## HfIn3N4 in Pm-3m
BLYP results
remark: doubtful: it includes the strain energy of another functional's geometry
enthalpy of mixing ΔH_mix from the Fm-3m end members HfN and InN: 95.15 meV atom⁻¹